DFT results

crystal & symmetry & system & functional & calculated band gap E$_g$ [eV] \\
\hline
ordered Ge$_{0.5}$SiSn$_{0.5}$C & Imm2, No. 44 & +0.75% isotropic strain within the (010) plane & r²SCAN & 0.00 \\